## reconstructed clean monoclinic HfO2(001) after replacing O with S at a density of 0.9 per nm², recoil ejection of Hf from the surface, kick along the outward normal to the Hf atom, which has 5 Hf-O and 1 Hf-S bonds to the surface and lies 0.88 Å below the highest atom, 1.06 nm² cell at 0 K
r²SCAN molecular dynamics results
remark: not checked against measurements
outward kinetic energy left to the HfO2 once it has escaped (estimated after a recoil of 19.66 eV): 4.62 eV
outward kinetic energy left to the HfO2 once it has escaped (estimated after a recoil of 32.76 eV): 17.29 eV